First-principles data

trigonal Sc2HfN3 in P-3m1, P_N defect (next to 3 Hf and 3 Sc), 1 in 12
functional: r2SCAN
remark: doubtful
substitutional energy: 3.6 eV

hexagonal CoPt5 in P-62m, Al_Pt defect (next to 2 Co and 10 Pt), 1 in 30
functional: r2SCAN
substitutional energy: -2.8 eV

NiAs-type TiSe in P63/mmc, Pd_Ti defect, 1 in 18
functional: AM05
remark: doubtful: it includes the strain energy of another functional's geometry
substitutional energy: 2.2 eV

orthorhombic CrAs2 in Pnn2, Se_As defect, 1 in 24
functional: LDA
remark: doubtful: it includes the strain energy of another functional's geometry
substitutional energy: -0.3 eV

tetragonal MgTiPd in P4/nmm, Ta_Ti defect, 1 in 8
functional: r2SCAN
substitutional energy: 0.3 eV

Zr5Pb3 in P63/mcm, Mg substituting for Pb, 1 in 12
functional: MACE-MPA-0 (machine-learned potential)
substitutional energy: 1.1 eV

trigonal ordered Mg0.375Cd0.125Zn0.5S in P3m1, Bi_Mg defect (site 1 of 3), 1 in 9
functional: SOGGA
remark: doubtful: it includes the strain energy of another functional's geometry
substitutional energy: 3.8 eV

trigonal Mg3Nb6O11 in P-3m1, Sc_Mg defect (4-fold site), 1 in 6
functional: r2SCAN+SOC
remark: doubtful: it includes the strain energy of another functional's geometry
substitutional energy: -1.0 eV

ReO3-type AlF3, Ge_Al defect, 1 in 16
functional: r2SCAN
substitutional energy: 8.0 eV

hexagonal V2GaC in P63/mmc, Si_Ga defect, 1 in 8
functional: r2SCAN
substitutional energy: 0.0 eV

monoclinic ordered Ge2.75Si0.25C in Pm, B_C defect (site 1 of 4), 1 in 8
functional: PBEsol
remark: doubtful
substitutional energy: -1.2 eV

monoclinic La3NTe3 in C2/m, O_N defect, 1 in 4
functional: r2SCAN+D3(BJ)-ATM
substitutional energy: -2.5 eV

rhombohedral CoNi2Al4 in R-3m, Au_Ni defect, 1 in 8
functional: rMS-RPBEl
remark: doubtful: it includes the strain energy of another functional's geometry
substitutional energy: 0.6 eV

monoclinic NbMo3S7Se in Pm, Bi_Mo defect (next to 6 S), 1 in 6
functional: TM
remark: doubtful: it includes the strain energy of another functional's geometry
substitutional energy: 5.0 eV

orthorhombic Ba4Ru3O10 in Cmce, Fe_Ru defect (site 1 of 2), 1 in 6
functional: PBEsol
remark: doubtful
substitutional energy: -1.0 eV

cubic Hf2RuRh in Fm-3m, Ag_Rh defect, 1 in 8
functional: PBEsol
substitutional energy: 1.9 eV

Sc2In3AlN6 in Pmm2, O substituting for N (site 4 of 6), 1 in 12
functional: LDA
remark: doubtful: it includes the strain energy of another functional's geometry
substitutional energy: -2.2 eV

monoclinic Sr2N2I in C2/c, P_N defect, 1 in 12
functional: r2SCAN+D3(BJ)
substitutional energy: 0.2 eV

hexagonal CeNi2Al3 in P6/mmm, Sr_Ce defect, 1 in 6
functional: PBEsol
substitutional energy: 1.2 eV

hexagonal V5Si3 in P63/mcm, Ti_V defect (15-fold site), 1 in 20
functional: PET-OMat-S (machine-learned potential)
substitutional energy: -0.5 eV

Cu2PSe4 in I-42m, Te substituting for Se, 1 in 20
functional: PBEsol
substitutional energy: 0.3 eV

cubic NaBaIrH6 in F-43m, Mn_Ir defect, 1 in 4
functional: MS0
remark: doubtful: it includes the strain energy of another functional's geometry
substitutional energy: 2.2 eV

triclinic Sn2GeSi9 in P1, Al_Sn defect (next to 2 Ge and 2 Si), 1 in 4
functional: SCAN
remark: doubtful: it includes the strain energy of another functional's geometry
substitutional energy: -0.1 eV

L21 TiCu2Al, Zn_Ti defect, 1 in 8
functional: SG4
substitutional energy: 1.0 eV

rhombohedral K2HgGeI6 in R3, Cl_I defect (next to 1 Ge), 1 in 24
functional: PET-OMat-S (machine-learned potential)
substitutional energy: -0.9 eV

BaCaGe in Pnma, Na substituting for Ca, 1 in 8
functional: LDA
remark: doubtful: it includes the strain energy of another functional's geometry
substitutional energy: 1.1 eV

L12 Ni3Si, Pt_Ni defect, 1 in 24
functional: PBEsol
substitutional energy: 0.2 eV

triclinic MgCd5HgTe7 in P1, As_Te defect (site 5 of 7), 1 in 14
functional: r2SCAN
substitutional energy: 1.6 eV

HfPd2Cu in Pmmn, Nb substituting for Hf, 1 in 8
functional: r2SCAN+SOC
remark: doubtful: it includes the strain energy of another functional's geometry
substitutional energy: 1.3 eV

alpha-AgGaO2, Mo_Ga defect, 1 in 7
functional: PBEsol
substitutional energy: 1.7 eV

reidite (ZrSiO4) in I41/a, Br substituting for O, 1 in 16
functional: HSE06
substitutional energy: 7.9 eV

Mg5Ga2 in C2/c, Cd substituting for Ga, 1 in 8
functional: OFR2
substitutional energy: 0.3 eV